Computed values

monoclinic Ni3AgSn2Bi (space group #8)
functional: MACE-MPA-0 (machine-learned potential)
bulk modulus B0: 86 GPa

UGeO4 (space group I41/amd)
functional: SevenNet-l3i5 (machine-learned potential)
Hill-averaged shear modulus GH: 51.56 GPa
Hill-averaged Young's modulus: 138.7 GPa
C11: 241.4 GPa
C12: 67.34 GPa
C13: 113.0 GPa
C33: 290.7 GPa

MgMnCoPt (space group P-42m)
functional: r2SCAN+rVV10
net magnetization: 1.30 Bohr magnetons per atom

PbTiAs2O8 (space group C2/m), +4.5% biaxial strain in the (010) plane, other dimensions held
functional: HSE06 hybrid DFT
theoretical direct gap Eg,dir: 4.226 eV
elastic strain energy: 19.16 meV atom⁻¹
average in-plane stress (tensile positive): 4.771 GPa